LAK on r2SCAN geometries gives a Ga atom (neighbours O at 1.81, 1.82, 1.83 and 1.87 Å; nearest metal In at 2.97 Å; 3.51 Å from the defect) at interstitial H (charge 0; as H on metal; nearest metals Zn at 1.7 Å, Ga at 2.1 Å, Zn at 2.8 Å, Ga at 3.2 Å and In at 3.4 Å) in amorphous InGaZnO4 (cooled at 3 K/ps) (remark: a learned potential made the glass; this form is never the stable one in HSE06) a site-projected s spin magnetisation (PAW sphere) of -0.001 electrons, a p spin population ρ_p inside the atom's PAW sphere of 0.000 electrons and a d-projected spin population within the atomic PAW sphere of 0.002 electrons.